Calculations on Ni (Fm-3m) (in tension along [100], other stresses relaxed) with PBEsol (remark: past the first instability in PBEsol) yield a transverse strain ε_[010] under an applied tensile strain of 15% of -3.8 %, a transverse strain ε_[010] under an applied tensile strain of 17.5% of -4.3 %, a transverse strain ε_[010] under an applied tensile strain of 20% of -4.8 %, a transverse strain ε_[010] under an applied tensile strain of 22.5% of -5.1 %, a transverse strain ε_[010] under an applied tensile strain of 25% of -5.4 % and a transverse strain ε_[010] under an applied tensile strain of 27.5% of -5.7 %. Calculations on MoH2Cp2 adsorbed on Mo/Si-terminated tetragonal MoSi2(110) with optB88-vdW//rev-vdW-DF2 (remark: the same calculation in rev-vdW-DF2 missed its lab check on binding energies) yield a ΔG_ads (harmonic approximation, 200 °C, 10 Pa) of -1.56 eV, a ΔG_ads (harmonic approximation, 300 °C, 10 Pa) of -1.29 eV and a ΔG_ads (harmonic approximation, 400 °C, 10 Pa) of -1.02 eV. With r2SCAN on r2SCAN+rVV10 geometries, we obtain for a C atom (bonded to 2 F and C, and to Hf of the surface) of intact adsorbed hexafluorobutadiene on bare monoclinic HfO2(-111) (coverage 0.76 per nm²) (remark: at best metastable, as a reacted form is lower) a ground-state q_Bader(C) of 0.80 e, a QTAIM charge of C in the presence of the core hole, including the hole's charge of 0.14 e and a Bader electrons gained by the adsorbate upon core-hole creation (overestimates the charge transfer) of 0.27. Calculations on the elementary step SiH4* + Cl* ⟶ SiH3* + HCl* on Cl-precovered Ru(0001) at 5.9 Cl per nm² (simulation cell of 1.02 nm² in the surface plane) with harmonic transition-state theory on optB88-vdW//rev-vdW-DF2 (remark: the same calculation in rev-vdW-DF2 missed its lab check on clean surfaces' barriers; may be too fast, as any rise to the separated fragments isn't counted) yield a log10 of the reverse rate constant in s⁻¹ at 300 °C, per site at unit coverages of 3.9. With harmonic transition-state theory on RPBE//rev-vdW-DF2, we obtain for the reaction Ir(CH2CHCHCH2)(Cp)* → Ir(CH2CHCHCH2)* + (Cp)* on Ir(211) (remark: DFT didn't follow the whole path) a log10(kf/s⁻¹) at 200 °C of 12.2, a log10(kf/s⁻¹) at 300 °C of 12.3, a log10(kf/s⁻¹) at 400 °C of 12.4 and a log10 of the reverse rate constant in s⁻¹ at 300 °C, per site at unit coverages of -6.6. Calculations on an O atom (in Cl3HOV; bonded to H and V; donating an H bond to O) of the adsorbed product of the step O-H* + VOCl3 → O-VCl3(OH)* on hydroxylated α-cristobalite SiO2(101) (single silanols, 4.9 OH/nm²) (at a coverage of 0.61/nm²) with HSE06 ΔSCF on r2SCAN+rVV10 geometries (remark: its lab check passed, but had no case like this; the product may have lower forms) yield a BE(O 1s) relative to E_vac of the surface prior to adsorption (single-line experimental calibration) of 537.79 eV and an EB(O 1s) − EB(substrate O 1s) of -0.16 eV. Calculations on Y–Gd co-doped polar o-phase ZrO2 (Pca2_1) with Y on 3.12% and Gd on 3.12% of cation sites, compensated by vacancies on 1.56% of O sites (cell and ions relaxed to zero stress, single Zr30YGdO63 SQS cell, single-domain state, 1 along the long axis, 3 along P measured from the fluorite phase) with r2SCAN+rVV10 (remark: not checked against measurements) yield a stiffness coefficient C44 of 82 GPa, a stiffness coefficient C55 of 77 GPa and a stiffness coefficient C66 of 111 GPa. With DD-PBE0 on HSE06 geometries, we obtain for Ga on Al's site next to a vacancy of Al in wurtzite AlN (P63mc) (charge -2, spin 1/2, about Cs symmetry, nucleus: Ga with 4 N at 1.91 to 1.95 Å, part of the defect, 1.92 Å from the atom with the most spin) (remark: the isotropic part lacks core polarization) an A_iso(⁶⁹Ga) of -91.1 MHz and a Ga-69 dipolar hyperfine constant A_dip (A∥ = A_iso + 2A_dip) of 3.25 MHz. Calculations on an O atom (neighbours Ga at 1.88 Å (which has 4 O), Ga at 1.91 Å (5 O), Ga at 2.07 Å (5 O)) in amorphous ternary oxide containing indium and gallium in a mole ratio of 1 to 5 (defect-free, melt-quenched sample 3) with r2SCAN (remark: not checked against measurements; a learned potential made the glass) yield an O 1s binding energy shift in the initial-state approximation, relative to the O mean in the pristine film of 0.05 eV. With HSE06, we obtain for Li on Ga's site next to Zr on Ga's site in β-Ga2O3 (C2/m) (charge +1, spin 1, on the Ga site with 4 O at a mean 1.84 Å and the Ga site with 6 O at a mean 2.00 Å, about C1 symmetry, nucleus: Ga with 6 O at 1.92 to 2.09 Å, 2.02 Å from the atom with the most spin) (remark: the isotropic part lacks core polarization) a gallium-69 hyperfine parameter along the principal axis of weakest coupling of -31.7 MHz, an intermediate-magnitude principal value of the ⁶⁹Ga hyperfine tensor of -31.8 MHz and a ⁶⁹Ga principal hyperfine coupling constant (largest in magnitude) of -32.6 MHz. Calculations on a Ga atom (bonded to 4 O; 3.05 Å from the defect) at interstitial H (charge -1; as H on metal; nearest metals Zn at 1.6 Å, Zn at 1.6 Å, Ga at 3.0 Å, Zn at 3.5 Å and Zn at 3.6 Å) in amorphous ternary oxide containing gallium and zinc in a mole ratio of 1 to 2 with LAK on r2SCAN geometries (remark: such values missed their lab check; a learned potential made the glass; usually not the lowest form at this charge; includes a lasting rearrangement of the glass) yield a ⁷¹Ga quadrupolar coupling constant C_Q of -11.6 MHz. Calculations on Si-Si bond cleavage in Si(SiH3)F2-SiH3 (a cluster model of silicon) by HF2⁻ in aqueous solution (6 additional explicit water molecules, 1 M etchant, associative mechanism) with ωB97M-V/SMD//B3LYP-D4 (remark: this method missed its lab check; in ωB97M-V/SMD it lies below a neighboring minimum, so is no barrier from that side) yield a Gibbs free energy change at 25 °C from the separated reactants to transition state 4 (in which 2 H transfers occur) of 21.6 kJ mol⁻¹. With rev-vdW-DF2, we obtain for the band of the N-C stretch of CH2 bonded to C and N (mixed with the N-C stretch of CH3 bonded to N; the higher in wavenumber of 2 such; 3 modes per cell) at the reacting site after the step N-H* + Hf(NEtMe)4 → N-Hf(NEtMe)3* + HNEtMe on Si(100)-(2×1), with one NH2 and one H on each dimer, and every NH2 on the same side of the row (1.2 nm² cell) (remark: the product may have lower forms) an average bond length for the stretching mode of 1.458 angstrom. Calculations on the reaction Si-H + HCl → Si-Cl + H2 of one molecule with one Si-H bond in hydrogenated amorphous silicon carbonitride (SiCN:H) with 21% H (modelled as Si46N32C26H28) (at one 1.5 Å bond picked as typical, with the attacked Si bonded to H at 1.50, C at 1.82, C at 1.84 and C at 1.88 Å, and the leaving H to 1 Si) with r2SCAN+rVV10 (remark: this method missed its lab check on reaction energies; the glass is a bond-switching model; this glass's gap and easiest reactions may be those of defects) yield a reaction energy (relative to the gas-phase molecule and pristine glass, by-product in the gas phase, negative if exothermic) of -0.73 eV. Calculations on (001) surface of hydroxylated monoclinic ZrO2, 7.5 bridging OH groups per nm², following adsorption of 7.5 HCl per nm² (lateral cell area of 1.07 nm²) with r2SCAN+rVV10 (remark: a rebuilt layer, which a real surface needn't reach) yield a pre-modification mean Bader charge of surface O that becomes bonded to 1 added H of -1.25 e, a mean QTAIM (Bader) atomic charge of surface O in the modified surface, 1 added H attached of -1.30 e, a pre-modification average O–Zr back-bond distance (bonds that remain unbroken) at surface O sites that bind 1 added H of 1.991 angstrom and a mean d(O–Zr) of intact back bonds, post-modification, surface O with 1 added H of 2.110 angstrom. With r2SCAN+rVV10, we obtain for the band of the bend of OH bonded to Ga and In (mixed with the scissor of SiH2 bonded to two O; the 2nd highest in wavenumber of 5 such; one mode per cell) at the reacting site after the step O-SiH2(NEt2)* + H2O → O-SiH2(OH)* + HNEt2 (earlier: SiH2(NEt2)2 binds at O-H and loses NEt2 as HNEt2) on a-InGaZnO4 (6.9 OH/nm²) (lateral cell size 1.2 nm²) (remark: not checked against measurements; one small patch, and a learned potential made the glass; the product may have lower forms) a surface-normal component of the infrared intensity per cell of 1.3 km/mol. With HSE06, we obtain for Bi substituting for Si in beta-silicon nitride (P63/m) (q = -1, off-site relaxation to a geometry resembling Bi_i + neighboring vacancy) (remark: its small supercell probably lowers the symmetry) a minimum bismuth–nitrogen separation within the combined coordination environment of Bi and its starting site of 2.15 angstrom, a Bi–N stretching force constant for the nearest N among the neighbors of Bi and of its initial site of 11.4 eV/Å², a d(Bi–N) for the 2nd–3rd closest N neighboring Bi or its starting site of 2.18 angstrom, a Bi–N stretching force constant for the 2nd to 3rd nearest N atoms among the neighbors of Bi and of its initial site of 9.7 eV/Å², a bismuth–nitrogen separation for the 4th closest N in the combined coordination environment of Bi and its unrelaxed site of 3.64 angstrom and a k_stretch(Bi–N) for the 4th closest N to Bi among those adjacent to it or to its initial site of -0.9 eV/Å². With harmonic transition-state theory on RPBE//rev-vdW-DF2, we obtain for the reaction cyclo[C(CH3)N(CH3)SiH2N(CH3)]* → SiH2N(C(CH3)(NCH3))(CH3)* on Ni/Si-terminated NiSi(010) (axes b < a < c) a log10(kf/s⁻¹) at 200 °C of 8.9, a log10(kf/s⁻¹) at 300 °C of 9.7, a log10(kf/s⁻¹) at 400 °C of 10.3 and a lg(k_rev/s⁻¹) at 300 °C of 9.1. With RPBE, we obtain for an ordered alloy with Cd on 1 of 8 In sites in InP (F-43m) (neutral In7CdP8 cell of symmetry F-43m, in shear on (111) along [11-2], other stresses relaxed) (remark: not checked against measurements; another distortion may set in much earlier; earlier instabilities weren't tested) a theoretical strength in shear τth (first local maximum of the Cauchy stress) of 4.10 GPa, a γ_eng at τ_peak of 42 % and a relative change in theoretical shear strength compared with the undoped material of -7.1 %. Calculations on a free-standing (110) film of 4 cation layers cut from rutile (P42/mnm) GeO2 (2×1 cell, with 1 × (O replaced by 2 F) on each face per 36 Å² cell) with r2SCAN+rVV10 (remark: not checked against measurements) yield a mean F–cation distance for F atoms bonded to 1 cation at the surface of 1.73 angstrom, a mean Bader charge on surface fluorine atoms coordinated to 1 cation of -0.71 e, a ⟨M–F⟩ bond length of 2-coordinated surface F atoms of 1.93 angstrom, an average Bader charge of 2-fold coordinated surface F of -0.72 e, a ⟨M–O⟩ bond length of 2-coordinated surface O atoms of 1.79 angstrom and an average Bader charge of 2-fold coordinated surface O of -1.18 e. Calculations on the first transition state in the aqueous cleavage of the Ge-O bond of Ge(OH)F2-OSiH3 (a cluster model of SiGe's oxide) by HCl (3 further explicit waters, etchant at 1 mol/L, its parts already together, associative path; at this point: Ge-Cl forms) with ωB97M-V/SMD//B3LYP-D4 yield a Wiberg bond order (WBO) of the germanium–oxygen bond to the leaving group of 0.76, an intrinsic atomic orbital (IAO) charge on the Ge center of 1.91 e, an IAO charge q(O) of the leaving atom of -0.95 e and a Wiberg bond index of the forming Ge–Cl bond of 0.04. Calculations on cubic SrTiO3 (Pm-3m) containing 2.1×10²¹ cm⁻³ substitutional Zr on Ti sites (12.5% site fraction) (neutral dopants on a regular lattice, r2SCAN cell of the dopant-free crystal, SOC off) with LAK on r2SCAN geometries (remark: not checked against measurements; forms that distort the whole host were lower) yield an electron–dopant coupling strength (RMS matrix element × cell volume, Δk = 0.80 Å⁻¹, 0.09 eV from the CB edge) of 79 eV Å³. With r2SCAN+rVV10, we obtain for the reaction Si-O + NH3 → Si-NH2 + H-O of one molecule with one Si-O bond in amorphous Y2Si2O7 (at one 1.64 Å bond picked as typical, with the attacked Si bonded to 4 O, and the leaving O to 2 Si and 1 Y at angles of 101° and 121° to the bond) (remark: a learned potential made the glass; other bonds change too; includes a lasting rearrangement of the glass) a ZPE correction to the energy of the reactant complex (relative to the isolated molecule and pristine glass) of 0.15 eV and a ZPE correction to ΔE_rxn (relative to the separated gas molecule and glass) of 0.08 eV. With HSE06 on r2SCAN geometries, we obtain for an H atom (of a hydroxyl; nearest O at 0.993 and 1.67 Å; its O has Zn at 1.97 Å (which has 4 O), Zn at 2.09 Å (4 O), Zn at 2.22 Å (5 O)) at interstitial H (charge +1; as a hydroxyl; nearest metals Zn at 2.3 Å, Zn at 2.4 Å, Zn at 2.5 Å, Zn at 2.5 Å and Zn at 2.8 Å) in amorphous ternary oxide containing indium and zinc in a mole ratio of 1 to 5 (remark: such values missed their lab check, which had only other elements; a learned potential made the glass) a C_Q(²H) of 0.209 MHz and a ηQ of 0.06.